[r²SCAN shifted to the HSE06 gap] HgPtTeO₆ in P3̄1c, trigonal: refractive index at 589 nm (across c) = 2.50, refractive index at 589 nm (along c) = 2.28
[r²SCAN+rVV10] RbKNaBP₂ in C2/m, monoclinic: band centre from the valence band top (filled shells, P 3p) = -1.77 eV
[r2SCAN] Ca2La in Cm: volume = 41.5 Å³ per atom
[r2SCAN] WMnPt₆ in P4/mmm, tetragonal: mean Bader basin volume (W) = 12.4 Å³, mean Bader basin volume (Mn) = 10.0 Å³, mean Bader basin volume (Pt) = 16.5 Å³